Computed values

Task: estimate the r²SCAN+U result for Li3 Mn2 O5 (space group P1̄).
Answer: formation energy -2.17 eV/atom